Computed values

r²SCAN + T-matrix predicts that the point defect Mg(C) in 3C-SiC (relaxed off-site Mg, interstitial–vacancy-like configuration, defect charge +4) (remark: not checked against measurements; the defect's scattering is probably a little low; a weak resonance can come from the cell's size) has a ν_res for phonon scattering of 4.4 THz.
r²SCAN + T-matrix predicts that the point defect P(In) in InAs (q = +2) (remark: not checked against measurements; the defect's scattering is probably a little low; a weak resonance can come from the cell's size; the host's gap nearly or wholly closes in this functional) has a ν_res for phonon scattering of 2.5 THz.
r²SCAN + T-matrix predicts that the O vacancy in GaInZnO4 [R3m] (ordered structure, O site coordinated by 1 Zn and 3 In, neutral charge state) (remark: not checked against measurements; the real, disordered material conducts heat much less well; a lower structure may have been missed; this charge state may not be the stable one) has a ν_res for phonon scattering of 1.6 THz.
PBEsol (partly with r²SCAN force constants) + T-matrix predicts that the point defect Au(Mg) in MgO (q = -1) (remark: not checked against measurements; the defect's scattering is probably a little low; a weak resonance can come from the cell's size) has a ν_res for phonon scattering of 1.7 THz.
PBEsol (partly with r²SCAN force constants) + T-matrix gives the point defect Sb(Al) in AlN (q = -2) (remark: not checked against measurements; the defect's scattering is probably a little low; a weak resonance can come from the cell's size; from a small supercell, whose images affect the defect strongly) a ν_res for phonon scattering of 2.2 THz.
HSE06 (partly with r²SCAN force constants) + T-matrix gives Ru on Si's site in zinc-blende GeSi [F-43m] (ordered model, neutral) (remark: not checked against measurements; from a small supercell, whose images affect the defect strongly; the real, disordered material conducts heat much less well) a ν_res for phonon scattering of 2.2 THz.
r²SCAN + T-matrix predicts that F on C's site in C [Fd-3m] (charge +1) (remark: not checked against measurements) has a ν_res for phonon scattering of 9.0 THz.
HSE06 (partly with r²SCAN force constants) + T-matrix predicts that the point defect Bi(Ga) in GaN (electrically neutral) (remark: not checked against measurements) has a ν_res for phonon scattering of 2.0 THz.
r²SCAN + T-matrix gives Si on Be's site in wurtzite BeO [P63mc] (neutral) (remark: not checked against measurements) a ν_res for phonon scattering of 3.2 THz.
r²SCAN + T-matrix predicts that the point defect Au(i) in Si (q = +1) (remark: not checked against measurements; rough, as an atom is too loosely held to be harmonic) has a ν_res for phonon scattering of 0.89 THz.
r²SCAN + T-matrix predicts that the point defect Cd(Ge) in Ge (q = -2) (remark: not checked against measurements) has a ν_res for phonon scattering of 1.7 THz.
PBEsol (partly with r²SCAN force constants) + T-matrix predicts that Ru on B's site in zinc-blende BP [F-43m] (charge +1) (remark: not checked against measurements; from a small supercell, whose images affect the defect strongly) has a ν_res for phonon scattering of 3.7 THz.
HSE06 (partly with r²SCAN force constants) + T-matrix gives the point defect La(Al) in alpha-Al2O3 [R-3c] (charge q = 0, with off-site relaxation of La) (remark: not checked against measurements) a ν_res for phonon scattering of 3.5 THz.
PBEsol (partly with r²SCAN force constants) + T-matrix predicts that In on Ga's site in beta-Ga2O3 [C2/m] (octahedral Ga site, neutral) (remark: not checked against measurements) has a ν_res for phonon scattering of 2.9 THz.
PBEsol (partly with r²SCAN force constants) + T-matrix gives interstitial Mo in zinc-blende GaAs [F-43m] (neutral) (remark: not checked against measurements; from a small supercell, whose images affect the defect strongly; the force constants are rough) a ν_res for phonon scattering of 3.3 THz.
PBEsol (partly with r²SCAN force constants) + T-matrix gives an erbium dopant on a tin site in rutile SnO₂ [P4₂/mnm, #136] (q = -1) (remark: not checked against measurements; the defect's scattering is probably a little low; a weak resonance can come from the cell's size) a ν_res for phonon scattering of 1.9 THz.